First-principles data

Formula  Space group  System  Functional  Remark  ω_max(Γ) [cm⁻¹]
AsIRa₂  R3̄m, No. 166  [112̄0] axis strained uniaxially by -2%  PBEsol  without LO-TO splitting  131